First-principles data

According to PBEsol at r2SCAN's lattice, a P substitutional on Al (P<sub>Al</sub>) in α-Al<sub>2</sub>O<sub>3</sub> [R-3c, rhombohedral] (C1-symmetric defect with net charge -4) has a minimum P-O bond distance at the defect site of 1.833 Å.